Ba₂Sn in No. 62
functional: vdW-DF3-opt2
E_f: -0.68 eV/atom